Simulation summary

With ωB97M-V/SMD//B3LYP-D4, we obtain for the aqueous cleavage of the Ge-N bond of GeF3-NHGe(OH)3 (a cluster model of the oxidised surface of a nitride of Ge) by HCl (3 further explicit waters, etchant at 1 mol/L, its parts already together, associative path) (remark: this method missed its lab check; in ωB97M-V/SMD it lies below a neighboring minimum, so is no barrier from that side) a first transition-state free energy referenced to the reactants at infinite separation (germanium–chlorine bond formation, 25 °C) of 16.6 kJ/mol and a ΔG(isolated reactants → H-transfer TS4) at 25 °C of -57.2 kJ/mol.
With ωB97M-V/SMD//B3LYP-D4, we obtain for F⁻-induced Si-O bond rupture with NH4⁺ present in the Si(OSiH3)(OH)F-OSiH3 cluster model of SiO2 in aqueous media (with 3 extra water molecules treated explicitly, 1 mol L⁻¹ preassembled etchant, via an associative pathway) (remark: this method missed its lab check; in ωB97M-V/SMD it lies below a neighboring minimum, so is no barrier from that side) a first transition-state free energy referenced to the reactants at infinite separation (silicon–fluorine bond formation, 25 °C) of 13.5 kJ/mol and a relative Gibbs energy of TS2 (2 H transfers, 25 °C, separated reactants = 0) of 57.1 kJ/mol.
Calculations on the aqueous hydrolysis of the Si-O bond of the silicon cluster model SiH(SiH3)2-OH (associative reaction in pure water with 3 more waters included explicitly) with r2SCAN-D4/SMD//B3LYP-D4 (remark: this method missed its lab check; in ωB97M-V/SMD it lies below a neighboring minimum, so is no barrier from that side) yield a ΔG‡(TS1) relative to separated reactants (Si–O formation + 2 H transfers, 25 °C) of 74.3 kJ/mol and a relative Gibbs energy of TS2 (hydrogen transfer, 25 °C, separated reactants as zero) of 75.8 kJ/mol.
Calculations on the aqueous cleavage of the Si-Si bond of Si(OH)3-Si(SiH3)3 (a cluster model of silicon) by water (3 further explicit waters, in pure water, associative path) with ωB97M-V/C-PCM//B3LYP-D4 (remark: this method missed its lab check; in ωB97M-V/SMD it lies below a neighboring minimum, so is no barrier from that side) yield a first transition-state free energy referenced to the reactants at infinite separation (silicon–oxygen bond formation, 25 °C) of 57.1 kJ/mol.
Calculations on the oxidation of the silicon model compound Si(SiH3)3–H at the Si–H bond with HO2⁻ in water (no additional explicit water molecules, 1 M etchant, stepwise oxidation) with DLPNO-CCSD(T)/CBS//B3LYP-D4 plus ωB97M-V/SMD solvation (remark: this method missed its lab check; no saddle was found, so a constrained structure stands in for it; in ωB97M-V/SMD it lies below a neighboring minimum, so is no barrier from that side; with so few waters the separated reactants lie too high, so the etchant seems too reactive) yield a first transition-state free energy referenced to the reactants at infinite separation (silicon–oxygen bond formation, 25 °C) of 27.5 kJ/mol.
With ωB97M-V/SMD//B3LYP-D4, we obtain for the aqueous-phase reaction of Si(OH)F2-OH with water that breaks the Si–O bond (associative reaction in pure water with 3 more waters included explicitly) (remark: this method missed its lab check; the vibrations don't confirm a saddle) a first transition-state free energy referenced to the reactants at infinite separation (silicon–oxygen bond formation, 25 °C) of 25.2 kJ/mol and a relative Gibbs energy of TS4 (Si-O bond breaking, 25 °C, separated reactants set to zero) of 24.6 kJ/mol.
With ωB97M-V/SMD//B3LYP-D4, we obtain for aqueous-phase Si–Br bond breaking by F⁻ attack on a Si(SiH3)3–Br cluster representing silicon after halogen etching (associative attack at 1 molar etchant, with 6 more water molecules included explicitly) (remark: this method missed its lab check; no saddle was found, so a constrained structure stands in for it) a first transition-state free energy referenced to the reactants at infinite separation (silicon–fluorine bond formation, 25 °C) of 20.9 kJ/mol and a ΔG(isolated reactants → transition state 2) for cleavage of the Si–Br bond at 25 °C of -37.0 kJ/mol.
With r2SCAN-D4/SMD//B3LYP-D4, we obtain for the hydrolysis of the Si–H bond of the silicon cluster model SiH(SiH3)F-H in water (associative reaction in pure water with 3 more waters included explicitly) (remark: this method missed its lab check; in ωB97M-V/SMD it lies below a neighboring minimum, so is no barrier from that side) a ΔG‡(TS1) relative to separated reactants (Si–O formation + 2 H transfers, 25 °C) of 51.4 kJ/mol.
Calculations on F⁻-induced Si–Si bond scission in the silicon model cluster SiF3–SiH2F in water (associative attack at 1 molar etchant, with 3 more water molecules included explicitly) with LC-ωPBE-D3(BJ)/SMD//B3LYP-D4 (remark: this method missed its lab check; no saddle was found, so a constrained structure stands in for it) yield a first transition-state free energy referenced to the reactants at infinite separation (silicon–fluorine bond formation, 25 °C) of 35.9 kJ/mol and a ΔG(TS3) vs. separated reactants, Si–Si bond breaking, T = 25 °C of 63.4 kJ/mol.
Calculations on the oxidation of the silicon model compound Si(SiH3)F2–H at the Si–H bond with ClO⁻ in water (extra explicit H2O: 3, etchant: 1 mol/L, reaction type: multistep oxidation) with ωB97M-V/SMD//B3LYP-D4 (remark: this method missed its lab check; no saddle was found, so a constrained structure stands in for it) yield a first transition-state free energy referenced to the reactants at infinite separation (silicon–oxygen bond formation, 25 °C) of 33.8 kJ/mol.
Calculations on the splitting of the Ge-Ge bond by HF under aqueous conditions in the Ge(GeH3)(OH)F-GeH3 cluster representing germanium (associative attack at 1 molar etchant, with 3 more water molecules included explicitly) with r2SCAN-D4/SMD//B3LYP-D4 (remark: this method missed its lab check; in ωB97M-V/SMD it lies below a neighboring minimum, so is no barrier from that side) yield a Gibbs free energy of the first transition state (Ge-F bond formation and H transfer) relative to the separated reactants at 25 °C of 24.5 kJ/mol and a ΔG(TS3, H transfer) vs. separated reactants at 25 °C of 113.4 kJ/mol.
With LC-ωPBE-D3(BJ)/SMD//B3LYP-D4, we obtain for the Ge-Sn oxidation reaction of Ge(OH)3-SnH3 (a molecular model of GeSn) with aqueous peroxyacetic acid (extra explicit H2O: 3, etchant: 1 mol/L, reaction type: multistep oxidation) (remark: this method missed its lab check; a structure keeps a stray imaginary mode) a first transition-state free energy referenced to the reactants at infinite separation (germanium–oxygen bond formation, 25 °C) of 79.5 kJ/mol.